According to PBEsol on HSE06 geometries, a Sb-on-N substitution in β-silicon nitride (charge -3, spin 1/2, on the N site with 3 Si at a mean 1.74 Å, about C1 symmetry, nucleus: Si with 3 N at 1.78 to 1.84 Å and 1 Sb at 2.49 Å, 2.49 Å from the atom with the most spin) (remark: this charge is never the stable one; the isotropic part lacks core polarization) has a ²⁹Si a_iso of -125 MHz and a silicon-29 dipolar hyperfine coupling constant (A∥ − A_iso)/2 of -11.8 MHz.

At the r2SCAN on HSE06 geometries level, Zn on Si's site next to interstitial O in diamond cubic Si [Fd-3m] (charge -1, spin 1/2, about Cs symmetry, nucleus: Si with 4 Si at 2.35 to 2.36 Å, 7.27 Å from the atom with the most spin) (remark: the isotropic part lacks core polarization) shows a ²⁹Si a_iso of -35.9 MHz and a silicon-29 dipolar hyperfine coupling constant (A∥ − A_iso)/2 of -3.65 MHz.

According to r2SCAN on HSE06 geometries, a Mn-on-Si substitution in 4H-silicon carbide (4H polytype, charge -2, spin 5/2, on the hexagonal site of Si, about C3v symmetry, nucleus: Si with 4 C at 1.82 to 1.90 Å, 3.08 Å from the atom with the most spin, mean of 3 alike) (remark: the isotropic part lacks core polarization) has a ²⁹Si a_iso of -5.54 MHz and a silicon-29 dipolar hyperfine coupling constant (A∥ − A_iso)/2 of -0.45 MHz.

At the PBEsol on HSE06 geometries level, the H-Ga pair (H(i)–Ga(Si)) in α-quartz silica (charge +1, spin 1/2, about C1 symmetry, nucleus: Si with 4 O at 1.60 to 1.64 Å, 3.86 Å from the atom with the most spin) (remark: HSE06, which gave the structure, may spread the hole too far; the isotropic part lacks core polarization) shows a ²⁹Si a_iso of 5.38 MHz and a silicon-29 dipolar hyperfine coupling constant (A∥ − A_iso)/2 of -0.37 MHz.

At the r2SCAN on HSE06 geometries level, an O vacancy in disilicon dinitride oxide [Cmc21, No. 36] (charge -1, spin 1/2, about C1 symmetry, nucleus: Si with 1 O at 1.63 Å and 3 N at 1.72 to 1.74 Å, 4.85 Å from the atom with the most spin) (remark: the isotropic part lacks core polarization) shows a ²⁹Si a_iso of -53.0 MHz and a silicon-29 dipolar hyperfine coupling constant (A∥ − A_iso)/2 of -1.99 MHz.